Calculated properties

(110) surface of silicon with every outermost atom terminated by a single hydrogen atom, etch step (*Si)(*SiH)2SiH + HCl(g) → (*SiH)2SiHCl + *SiH (HCl breaking the Si-Si back bond), cell area 1.25 nm² by transition-state theory on HSE06-D3(BJ)//r2SCAN+rVV10 (remark: r2SCAN+rVV10 missed its lab check on barriers) => log10 reaction rate (s⁻¹ per free site, from gas, 1 Torr, 25 °C) -31.9, log10 reaction rate (s⁻¹ per free site, from gas, 1 Torr, 250 °C) -16.9, log10 reaction rate (s⁻¹ per free site, from gas, 1 Torr, 600 °C) -8.7, log10 of the elementary-step rate constant in s⁻¹ from the adsorbed state at T = 25 °C -25.7, log10 of the elementary-step rate constant in s⁻¹ from the adsorbed state at T = 250 °C -9.8
α-cristobalite SiO2(101) with 4.9 single silanols per nm², reaction O-AlMe2* + N2O → O-AlMe(OMe)* + N2 (oxidant's insertion; following O-H* + AlMe3 → O-AlMe2* + CH4; the grafted Al is bonded to one O and one OH of the surface), 1.63 nm² cell by transition-state theory on rev-vdW-DF2//r2SCAN+rVV10 (remark: not checked against measurements) => base-10 logarithm of the per-site rate (s⁻¹, per free site) of barrier crossing from the gas at 1 Torr and 100 °C -14.1, base-10 logarithm of the per-site rate (s⁻¹, per free site) of barrier crossing from the gas at 1 Torr and 200 °C -10.4, base-10 logarithm of the per-site rate (s⁻¹, per free site) of barrier crossing from the gas at 1 Torr and 300 °C -8.0, base-10 logarithm of the per-site rate (s⁻¹, per free site) of barrier crossing from the gas at 1 Torr and 400 °C -6.2, log10 k_ads→TS (k in s⁻¹) at 100 °C -7.0, log10 k_ads→TS (k in s⁻¹) at 200 °C -2.7